{"compound": "Y at the coincidence interface of Mo(110) with Al-terminated α-Al2O3(0001)", "system": "most stable site, one solute atom per 0.77 nm², matched at 11:4 surface cells, rotated by 7.1°, Al2O3 strained by 2.4% and -3.9%", "method": "r2SCAN meta-GGA", "remark": "an idealized interface, with no sites tried inside the Al2O3", "distance from the Y solute to the nearest O atom [Å]": 2.05, "Q_Bader(Y solute) [e]": 1.91, "Voronoi polyhedral volume of the Y solute atom [Å^3]": 15.3}